Simulation summary

K4MnO4 (space group P-1)
functional: HSE06, on the structure from r2SCAN, of the electrons alone, at long wavelengths
birefringence δ: 0.059
refractive index (RI): 1.674